First-principles data

| Crystal | System | Method | Remark | Result |
|---|---|---|---|---|
| H + Mo system (two neutral atoms in free space) | lowest-energy state found, μ > 0 for Mo(δ+) polarity | scalar-relativistic r2SCAN | - | μ(R = 0.6 Å) 0.49 D; μ(R = 0.7 Å) 0.60 D; μ(R = 0.8 Å) 0.71 D; μ(R = 0.9 Å) 0.85 D; μ(R = 1 Å) 1.00 D; μ(R = 1.1 Å) 1.16 D |
| a-InGaZnO₄ with 6.9 OH/nm² | reaction O-SnBr3* + H2O → O-SnBr2(OH)* + HBr (co-reactant's ligand exchange; following O-H* + SnBr4 → O-SnBr3* + HBr; the grafted Sn is bonded to two O of the surface), 1.16 nm² surface cell | transition-state theory on rev-vdW-DF2//r2SCAN+rVV10 | r2SCAN+rVV10 missed its lab check on barriers; a lower path may exist; one patch of a glass that a learned potential made; the barrier may be largely the molecule's release from another site; the products lie above the transition state; the saddle may be that of another motion | log10 of the rate constant in s⁻¹ from the adsorbed state at 300 °C 0.6; log10 of the rate constant in s⁻¹ from the adsorbed state at 400 °C 2.7 |
| an isolated pair of neutral Ca and Ti atoms | lowest electronic state found, relative to the separate atoms | scalar-relativistic CCSD(T) | not checked against measurements | V(r = 1.2 Å) 37.11 eV; V(r = 1.3 Å) 25.24 eV; V(r = 1.4 Å) 17.21 eV; V(r = 1.5 Å) 11.84 eV; V(r = 1.6 Å) 8.295 eV; V(r = 1.8 Å) 4.209 eV |
| the reaction SiCl2CH3* → CH3* + SiCl2* on Ir(111) | - | RPBE//rev-vdW-DF2 | not checked against measurements | reaction energy for separately adsorbed reactants and products -0.10 eV |
| amorphous oxide with a metal composition of In:Ga:Zn = 1:2:1 | O atom (bonded to 1 In, 1 Ga and 1 Zn; 3.19 Å from the defect) at an O vacancy holding one H (charge +1; as H on metal; the missing O was bonded to 1 In, 2 Ga and 1 Zn; nearest metals Ga at 1.8 Å, Ga at 2.1 Å, In at 2.2 Å, Zn at 2.4 Å and Zn at 3.6 Å) | HSE06 on r2SCAN geometries | such values missed their lab check; a learned potential made the glass | ¹⁷O quadrupolar coupling constant C_Q 4.60 MHz |
| H2 adsorbed on Ru(0001) precovered with 1.9 PhEt per nm² | 1.59 nm² cell, PhEt: ethylbenzene | optB88-vdW//rev-vdW-DF2 | the same calculation in rev-vdW-DF2 missed its lab check on clean surfaces; an adsorbed state may be short-lived; it may split as it lands; the clean surface's cell may differ in width | change in adsorbate binding energy from the clean surface (positive = weakened, negative = strengthened) 0.11 eV |
| gas-phase DEA pathway of TiF₄(PH₃) with TiF₄⁻ as the ionic fragment and PH₃ as the neutral fragment | - | r2SCAN-D4//ωB97X-D3(BJ) | not checked against measurements | 0 K thermochemical limit for the reaction -0.94 eV |
| β-Si₃N₄(0001) with NH₂ and NH coverages of 6.0 and 6.0 nm⁻² | band of the rock of NH2 bonded to Si (2 modes per cell) at the reacting site before the step N-H* + SiMe2(NMe2)2 → N-SiMe(NMe2)2* + CH4, cell area 1.5 nm² | rev-vdW-DF2 | not checked against measurements; less sure, as it couples to atoms that were held | per-cell infrared absorption intensity for light polarized normal to the surface 3.7 km/mol |
| the reaction SiH3F* → SiH3* + F* on Ni/Si-terminated NiSi(111) | - | RPBE//rev-vdW-DF2 | not checked against measurements | reaction energy for separately adsorbed reactants and products -1.22 eV |
| amorphous SiO2 with 4.1 OH per nm² | band of the Si-O stretch of OH bonded to Si (mixed with the motion of the slab's own bonds; bend of OH bonded to Si; one mode per cell) at the reacting site after the step O-H* + Si2Cl6 → O-Si(SiCl3)Cl2* + HCl (SiCl3 = trichlorosilyl), 1.5 nm² cell | rev-vdW-DF2 | such values missed their lab check in r2SCAN+rVV10; one small patch, and a learned potential made the glass; the product may have lower forms; less sure, as it couples to atoms that were held | vibrational frequency in the harmonic approximation 934 cm⁻¹ |
| the gas-phase dissociative ionization e⁻ + V(O)Me → VO⁺ + CH3 + 2 e⁻ | - | B2GP-PLYP-D3(BJ)//ωB97X-D3(BJ) | not checked against measurements | 0 K thermochemical limit for the reaction 9.47 eV |
| hydroxylated m-ZrO₂(1̄11) with 4.5 bridging OH/nm² | reaction O-H* + Hf(NMe2)4 → O-Hf(NMe2)3* + HNMe2 (Hf(NMe2)4 = tetrakis(dimethylamido)hafnium) at a full inhibitor layer of butylphosphonic acid (bound by BuPO3H2 + OH* → PC4H10O3* + H2O; 4.5 per nm²), less one molecule per cell,, 1.33 nm² periodic slab, gas held at 10 Pa | transition-state theory on ωB97M-V//r2SCAN+rVV10 | not checked against measurements; a higher saddle may lie on the way; an unconfirmed saddle; the reference layer relaxed to a lower form; the separated products may be too high; with estimated vibrations | base-10 logarithm of the per-site net rate in s⁻¹ at 150 °C, assuming no competing reactions -17.5; base-10 logarithm of the per-site net rate in s⁻¹ at 250 °C, assuming no competing reactions -15.7; base-10 logarithm of the per-site net rate in s⁻¹ at 350 °C, assuming no competing reactions -14.5 |